First-principles data

## Al4 Eu1 Y1 (No. 216)
r2SCAN meta-GGA results
theoretical density: 4.63 g cm⁻³
energy above the convex hull of competing phases: 9 meV atom⁻¹
cohesive energy: 3.95 eV/atom
total DOS at the Fermi energy: 0.48 per eV per atom

## (102)-oriented Cd1 O2 Zn1 surface (No. 122)
r2SCAN+rVV10 results
surface energy σ: 1.2 J m⁻²

## K5 Li15 O21 Si5 (No. 1)
r2SCAN meta-GGA results
formation enthalpy: -2.4 eV/atom

## maleevite (BaSi$_{2}$B$_{2}$O$_{8}$), neutral missing Si atom, silicon chemical potential at its upper limit
r2SCAN meta-GGA results
formation enthalpy: 13.3 eV

## (102)-oriented As2 Pd2 Sr1 surface (No. 139)
r2SCAN meta-GGA results
surface energy σ: 0.8 J m⁻²

## WSe$_{2}$ containing 10^20.64 Ta atoms/cm³, grown at 900 °C and anion richness 0.6 (0 = anion-poor, 1 = anion-rich)
VASP (PBEsol with hybrid band edges) results
remark: an upper limit
log10 of the compensating charge density in cm⁻³: 12

## Ge2 Ir2 Sr1 (No. 139)
r2SCAN+rVV10 results
formation enthalpy: -0.7 eV/atom

## WS2, doped with 10^20.27 cm⁻³ Nb, grown at 1100 °C with anion share 0.8
Our DFT code (r2SCAN) results
log₁₀ of the free-hole density n$_{h}$ in cm⁻³: 20.27
thermodynamic supersaturation: -0.427 eV

## CaRh (Pm-3m)
r2SCAN+rVV10 results
formation enthalpy: -0.2 eV/atom

## ⅓ Cl + ⅓ F + ⅓ H on diamond (111) at +2% strain
VASP (PBE) results
grafting energy E$_{graft}$: 0.893 eV per site
ionisation energy: 6.14 eV
electron affinity χ$_{s}$: 2.13 eV

## Cu1 Si2 Zr1 (No. 129), He interstitial defect
r2SCAN meta-GGA results
He–host binding energy for a single guest atom: -2.98 eV
relaxation volume Ω$_{rel}$ of an interstitial helium atom: 7.9 Å^3
M$_{tot}$(host cell + one He atom) − M$_{tot}$(host cell): 0.00 μ_B

## BiO(NO3) (Pcca)
r2SCAN+rVV10 results
formation enthalpy: -0.8 eV/atom